First-principles data

BInMnO$_4$ [Pnma] by r2SCAN+U => density 5.15 g/cm³, energy above competing phases -2 meV/atom
Ga$_3$MnRu$_2$ [P$\bar{3}$m1] by r2SCAN => density 9.46 g/cm³, energy above competing phases 40 meV/atom, cohesive energy 4.40 eV/atom, states at Fermi level 0.28 per eV per atom
ordered LiBaMgAlGe$_{0.5}$Si$_{0.5}$N$_4$ [P$\bar{4}$] by HSEsol => density 4.54 g/cm³, energy above competing phases 17 meV/atom
SiO2 [P-1] by r2SCAN => density 1.92 g/cm³, energy above competing phases 23 meV/atom, cohesive energy 6.45 eV/atom; vs expt.: SiO2 (amorphous, fused silica): density = 2.21 g/cm³ (298 K); SiO2 (phase not stated): cohesive energy = 445.8 kcal/mol (atomization enthalpy of polymeric solid)
FFeO [Pnma] by r2SCAN+U => density 4.38 g/cm³, energy above competing phases 15 meV/atom; vs expt.: FFeO (rutile, P42/mnm): density = 4.55 g/cm³ (single crystal, X-ray density, X-ray cell)
AgS3O10 [C2/c] by r2SCAN => density 3.01 g/cm³, energy above competing phases 7 meV/atom, cohesive energy 3.95 eV/atom
Ag$_2$MnSe$_4$Si [Pmn2$_1$] by r2SCAN+rVV10 => density 5.25 g/cm³, energy above competing phases 25 meV/atom, cohesive energy 3.64 eV/atom
thortveitite-type O$_7$Si$_2$Y$_2$ by r2SCAN => density 4.00 g/cm³, energy above competing phases -23 meV/atom, cohesive energy 6.89 eV/atom; vs expt.: density = 4.02 g/cm³ (β, theoretical (X-ray) density)
GdLu$_7$Mo$_{12}$O$_{48}$ [P1] by r2SCAN => density 4.01 g/cm³, energy above competing phases 3 meV/atom, cohesive energy 6.20 eV/atom
MgFe2Ir2 [P4/nmm] by r2SCAN => density 11.93 g/cm³, energy above competing phases 55 meV/atom, cohesive energy 5.27 eV/atom, states at Fermi level 0.42 per eV per atom
GeN$_2$Sr$_2$ [P4$_2$/mbc] by r2SCAN => density 4.91 g/cm³, energy above competing phases -12 meV/atom, cohesive energy 4.23 eV/atom
Chevrel-phase DyMo$_6$Se$_8$ by r2SCAN => density 7.38 g/cm³, energy above competing phases 14 meV/atom, states at Fermi level 0.51 per eV per atom
Ac$_2$HfSe$_5$ [Pnma] by r2SCAN => density 8.01 g/cm³, energy above competing phases -6 meV/atom, cohesive energy 5.33 eV/atom
Se$_3$Ta [P2$_1$/m] by r2SCAN+rVV10 => density 7.94 g/cm³, energy above competing phases -52 meV/atom, cohesive energy 4.87 eV/atom, states at Fermi level 0.15 per eV per atom
Sr2FeCrO5 [Pmc21] by r2SCAN+U => density 5.01 g/cm³, energy above competing phases 21 meV/atom
Au$_3$Te$_4$V [P$\bar{4}$3m] by r2SCAN+rVV10 => density 8.12 g/cm³, energy above competing phases 104 meV/atom, cohesive energy 3.44 eV/atom